According to ωB97X-D3(BJ), gaseous CrCl3⁻ (quintet, anion of: chromium trichloride) has a shortest central atom–ligand distance d(Cr–Cl) of 2.267 Å, a max. central atom-ligand distance d(Cr-Cl) of 2.293 Å, a smallest Cl–Cr–Cl bond angle of 111 deg and a largest chlorine–chromium–chlorine bond angle of 137 deg.

At the ωB97X-D3(BJ) level, gaseous CrCl3⁺ (triplet, cation of: chromium trichloride) shows a shortest central atom–ligand distance d(Cr–Cl) of 2.021 Å, a max. central atom-ligand distance d(Cr-Cl) of 2.035 Å, a smallest Cl–Cr–Cl bond angle of 114 deg and a largest chlorine–chromium–chlorine bond angle of 123 deg.